Computed values

According to PBEsol, the (110) surface of K3CrH6 (Fm-3m) (5.9 Å film) has a net magnetization of 0.30 Bohr magnetons per atom. According to r2SCAN, a S_B center in Rh2ThB2C (I4/mmm) (substituted fraction x = 1/10) has a substitution energy of 1.40 eV. At the PBEsol+DMFT level, the lanthanum titanium oxide La4Ti3O12 (R-3) shows a max. long-lived d moment (PM state) of 0.028 Bohr magnetons and a max. d-shell μ_inst of 1.181 Bohr magnetons. According to PBEsol, the (100) surface plane of SrIn8 intermetallic (I4/mmm) (t_film = 14.7 Å) has a surface energy per unit area of 0.49 J/m². At the r2SCAN level, the AlB2-type Ga2Ba(11-20) surface (P6/mmm) (t_film = 4.4 Å) shows a calculated energy gap of 0.00 eV. According to rev-vdW-DF2, the (11-20) surface of Au6AgSn8 (R-3) (8.1 Å film) has a work function Φ of 4.36 eV. According to MACE-MPA-0+D3(BJ) (machine-learned potential), Mg2SeS (P4/mmm) has a volume per atom of 18.5 Å³/atom. At the HSE06 level, Ga2Mg5Bi (I4/mmm) (remark: doubtful: it includes the strain energy of another functional's geometry) shows a formation energy from the elements of -0.07 eV per atom. At the GW (G0W0@r2SCAN) level, KTeOF3 (P21) shows a calculated largest spacing between adjacent energy levels near the Fermi level of 7.363 eV and a calculated occupied-unoccupied gap of 7.363 eV. At the HSE06 level, a Cd_Na center (5-fold site) in MnNa2P2O7 (P-1) (substituted fraction x = 1/8) (remark: doubtful: two programs disagree under PBEsol) shows a total magnetization of the cell of 21 Bohr magnetons. According to r2SCAN+D3(BJ), a neutral Sb_In center (site 5 of 6) in AlIn6As2Sb5 (Cm) (calculated in a cell of 42 atoms) (remark: doubtful) has a total magnetization of the cell of 0.222 Bohr magnetons and a largest atomic spin magnetic moment of 0.035 Bohr magnetons. At the r2SCAN+D3(BJ) level, the NbYN2O(010) surface (Pmc21) (t_film = 18.5 Å) shows an E_vac − E_VBM of 5.38 eV. At the LDA level, the (110) surface plane of Ti4RhCo intermetallic (P4/mmm) (t_film = 8.5 Å) shows a work function Φ of 3.81 eV. At the r2SCAN-L level, Pd6Ag2Cu3 intermetallic (R-3m) shows a D(E) averaged from about 0.4 eV below to about 0.4 eV above EF of 0.736 states/eV per atom. At the HISS level, the (100) surface of Au2Cu8Si (C2/m) (12.7 Å film) shows a calculated energy gap of 0.00 eV. According to vdW-DF-cx, a neutral Ir vacancy (next to 10 Ir and 2 Zr) in ZrIr7 (Fm-3m) (32-atom cell) has a D(E) averaged from about 0.4 eV below to about 0.4 eV above EF of 0.789 states/eV per atom. At the r2SCAN+D3(BJ) level, a 2D sheet of ZrSHBr (R3m) (2 layers thick) shows a calculated minimum direct energy gap of 0.900 eV. At the PBEsol+D3(BJ) level, a 2D sheet of LiO2Cl (P42/ncm) (3 layers thick) shows a directional harmonic mean hole mass ⟨1/mh*⟩⁻¹ of 3.304 mₑ. According to SOGGA, a 2D sheet of calcium thallium iodide CaTlI3 (P21/m) (3 layers thick) has a calculated energy gap of 3.04 eV. At the HSE06 level, the (110) surface plane of magnesium platinum arsenide MgPtAs (F-43m) (t_film = 12.8 Å) shows a work function Φ of 4.25 eV. According to AM05, Y3CuZnAg intermetallic (I4/mmm) (remark: doubtful: it includes the strain energy of another functional's geometry) has a formation energy from the elements of -0.27 eV per atom. At the MACE-MPA-0 (machine-learned potential) level, Pt2Rb8As3P (Cm) shows an isotropic aggregate VS of 1.065 km s⁻¹ and a Debye temperature derived from elastic moduli of 103.6 K. At the r2SCAN level, Zr4GaSb (P4/mcc) shows a D(E) averaged from about 0.4 eV below to about 0.4 eV above EF of 0.635 states/eV per atom. According to PBEsol, Ni6Pt2Fe6CoMn (Cm) has an average distance from Mn to its 12 nearest neighbors of 2.550 angstrom and an average distance from Co to its 12 nearest neighbors of 2.519 angstrom.